Computed values

We ran DFT (LDA) on 8-layer MoS2 with AbA BcB CaC AbA BcB CaC AbA BcB stacking (atomic planes listed from the bottom, A/B/C for anions and a/b/c for cations) (remark: not checked against measurements) and found that its cell parameter a (kept at the isolated-layer value) is 3.120 Å, its potential step (top vacuum minus bottom vacuum) is -582.8 mV and its P_2D (out of plane, positive upward) is -5.160 pC/m.
We ran optB86b-vdW on few-layer WSe2 (5 layers, stacking order AbA-BcB-AbA-CaC-AcA) (atomic planes listed from the bottom, A/B/C for anions and a/b/c for cations) (remark: not checked against measurements) and found that its cell parameter a (kept at the isolated-layer value) is 3.297 Å, its interlayer binding energy per interface is 24.98 meV/Å², its potential step (top vacuum minus bottom vacuum) is 50.9 mV and its P_2D (out of plane, positive upward) is 0.451 pC/m.
We ran rev-vdW-DF2 on a 5-layer stack of BN in Ab Ba Ac Ca Ac stacking (sites lettered from the bottom, anions in capitals) (remark: not checked against measurements) and found that its cell parameter a (kept at the isolated-layer value) is 2.509 Å, its interlayer binding energy per interface is 21.20 meV/Å², its potential step (top vacuum minus bottom vacuum) is 143.0 mV and its P_2D (out of plane, positive upward) is 1.266 pC/m.
We ran optB86b-vdW on a 5-layer stack of WS2 in AbA BcB CbC AcA CbC stacking (atomic planes listed from the bottom, A/B/C for anions and a/b/c for cations) (remark: not checked against measurements) and found that its cell parameter a (kept at the isolated-layer value) is 3.168 Å, its interlayer binding energy per interface is 25.18 meV/Å², its potential step (top vacuum minus bottom vacuum) is -57.3 mV and its P_2D (out of plane, positive upward) is -0.507 pC/m.